- Sc2ZrO [P63/mmc]: r²SCAN logarithmic volume derivative of the magnetic moment 0.93, hydrostatic bulk modulus 106 GPa
- tetragonal Al4ZnFe3 [P4/mmm, no. 123]: r²SCAN logarithmic volume derivative of the magnetic moment 1.08, hydrostatic bulk modulus 127 GPa
- Cr2AsTe6 [P-31m]: r2SCAN+rVV10 logarithmic volume derivative of the magnetic moment 0.78, hydrostatic bulk modulus 48.3 GPa
- cubic Mn4GeSe8 [F-43m, no. 216]: r²SCAN logarithmic volume derivative of the magnetic moment 0.44, hydrostatic bulk modulus 46.3 GPa
- tetragonal Au2VTi5 [P-4m2, no. 115]: r²SCAN logarithmic volume derivative of the magnetic moment 3.20, hydrostatic bulk modulus 144 GPa
- Sc2HfZn3 [P4/mmm]: r²SCAN logarithmic volume derivative of the magnetic moment 0.00, hydrostatic bulk modulus 94.1 GPa
- Y3Sc3CoIn2 [P-62m]: r²SCAN logarithmic volume derivative of the magnetic moment 0.80, hydrostatic bulk modulus 63.5 GPa
- tetragonal Rh5Mn4Mg [P4/mmm, no. 123]: r²SCAN logarithmic volume derivative of the magnetic moment 0.40, hydrostatic bulk modulus 166 GPa
- rhombohedral GaRu4Nb3 [R-3m, no. 166]: r²SCAN logarithmic volume derivative of the magnetic moment 14.1, hydrostatic bulk modulus 245 GPa
- orthorhombic AlCo2Hf2 [Immm, no. 71]: r²SCAN logarithmic volume derivative of the magnetic moment 15.2, hydrostatic bulk modulus 156 GPa
- Ni2ZrGe [P63/mmc]: r²SCAN logarithmic volume derivative of the magnetic moment 4.22, hydrostatic bulk modulus 175 GPa
- cubic FeCoNi4S8 [F-43m, no. 216]: r²SCAN logarithmic volume derivative of the magnetic moment 1.62, hydrostatic bulk modulus 86.7 GPa
- Sc7C2Bi3 [Cmmm]: r²SCAN logarithmic volume derivative of the magnetic moment 0.82, hydrostatic bulk modulus 72.6 GPa
- tetragonal Zn3Co4Ti [I4/mmm, no. 139]: r²SCAN logarithmic volume derivative of the magnetic moment 2.13, hydrostatic bulk modulus 139 GPa
- CrPd6Te [P4/mmm]: r²SCAN logarithmic volume derivative of the magnetic moment 0.50, hydrostatic bulk modulus 156 GPa
- tetragonal GaPt4Ni4 [I4/mmm, no. 139]: r²SCAN logarithmic volume derivative of the magnetic moment 1.11, hydrostatic bulk modulus 228 GPa
- tetragonal Co2ErGe2 [I4/mmm, no. 139]: r²SCAN (remark: 4f moments left out) logarithmic volume derivative of the magnetic moment 4.07, hydrostatic bulk modulus 126 GPa
- rhombohedral InAg7F12 [R-3, no. 148]: r²SCAN logarithmic volume derivative of the magnetic moment -0.04, hydrostatic bulk modulus 40.3 GPa
- tetragonal IrCo3Y2P4 [P-4m2, no. 115]: r²SCAN logarithmic volume derivative of the magnetic moment 11.9, hydrostatic bulk modulus 170 GPa
- orthorhombic GaZnTiMg [Pmmm, no. 47]: r²SCAN logarithmic volume derivative of the magnetic moment 2.71, hydrostatic bulk modulus 90.0 GPa
- MnPt5 [C2/m]: r²SCAN logarithmic volume derivative of the magnetic moment 0.43, hydrostatic bulk modulus 236 GPa
- monoclinic Co2Zr2Sc3 [C2/m, no. 12]: r²SCAN logarithmic volume derivative of the magnetic moment 3.80, hydrostatic bulk modulus 80.9 GPa
- tetragonal Ga8Fe4La [I4/mmm, no. 139]: r²SCAN logarithmic volume derivative of the magnetic moment 1.15, hydrostatic bulk modulus 97.9 GPa
- NbNi6Zn [P4/mmm]: r²SCAN logarithmic volume derivative of the magnetic moment 1.45, hydrostatic bulk modulus 212 GPa
- orthorhombic MnCrAs2 [Pnnm, no. 58]: r²SCAN logarithmic volume derivative of the magnetic moment 0.85, hydrostatic bulk modulus 76.8 GPa
- orthorhombic Pd4Yb3Ge4 [Immm, no. 71]: r²SCAN logarithmic volume derivative of the magnetic moment -1.09
- rhombohedral Ti3CoCu2S8 [R-3m, no. 166]: r²SCAN logarithmic volume derivative of the magnetic moment 3.38, hydrostatic bulk modulus 99.8 GPa
- CoTi4S8 [C2/m]: r²SCAN logarithmic volume derivative of the magnetic moment 2.42, hydrostatic bulk modulus 61.8 GPa
- orthorhombic GaNi9La2 [Cmmm, no. 65]: r²SCAN logarithmic volume derivative of the magnetic moment 2.34, hydrostatic bulk modulus 142 GPa
- hexagonal CoCe2Si3 [P6/mmm, no. 191]: r²SCAN logarithmic volume derivative of the magnetic moment 3.43, hydrostatic bulk modulus 85.2 GPa
- tetragonal Al5MnY [P4/mmm, no. 123]: r²SCAN logarithmic volume derivative of the magnetic moment 1.30, hydrostatic bulk modulus 80.0 GPa
- monoclinic SnFeZnLaO6 [Pc, no. 7]: r2SCAN+U logarithmic volume derivative of the magnetic moment 0.05, hydrostatic bulk modulus 137 GPa